When CuInP2Se6 [P-31c] is calculated with r²SCAN+rVV10 (remark: has imaginary modes; without LO-TO splitting), the top zone-centre optical mode is 457 cm^-1.
We ran r2SCAN on SrNiOS [#129] and found that its specific heat at constant volume at 298 K is 0.462 J/(g K).
When hole carriers in CuSnSeF [#129] is calculated with r²SCAN with spin–orbit coupling (remark: The undoped crystal's own electrons and holes change the coefficient by 10 μV/K or more up to 10¹⁸ per cm³ at 600 K and up to 10¹⁹ at 900 K, and the second set's often at heavier doping and lower temperature too. Those values, of which some even have their sign reversed, hang on the gap, and on giving electrons and holes the same relaxation time. r2SCAN usually makes a gap too narrow. HSE06 gives these bands a gap of 1.23 eV), the S (600 K, doping 1e+18 cm⁻³) is 674 μV/K, the S (600 K, doping 1e+19 cm⁻³) is 518 μV/K, the S (600 K, doping 1e+20 cm⁻³) is 320 μV/K and the S (600 K, doping 1e+21 cm⁻³) is 128 μV/K.
We ran r²SCAN+U on alpha-bismuth ferrite and found that its Ps is 104 μC cm⁻², its barrier height for polarisation switching, upper bound is 61.8 meV per atom, its potential-well depth of the polar phase (upper limit) is 61.8 meV per atom, its upper limit of the intrinsic coercive field is 11.6 MV/cm and its E_nonpolar − E_polar is 61.8 meV per atom. Experiment gives it a spontaneous polarisation of 100 μC/cm².